Simulation summary

crystal & space group & theory & other spins edge below the valence band top [eV] & other spins edge above the conduction band bottom [eV] \\
\hline
triclinic CuP$_4$O$_{11}$ (copper(II) ultraphosphate) & P$\bar{1}$, no. 2 & r2SCAN+U & 0.11 & 2.72 \\
GaPu3S6 & Cmc21 & r²SCAN & 1.31 & 1.11 \\
triclinic C$_{12}$H$_{24}$Ca$_2$N$_6$NiO$_{24}$ & P$\bar{1}$, no. 2 & r2SCAN+U+rVV10 & 0.74 & 0.02 \\
orthorhombic PuCdRbTe$_3$ & Cmcm, no. 63 & r2SCAN+rVV10 & 0.65 & 1.20 \\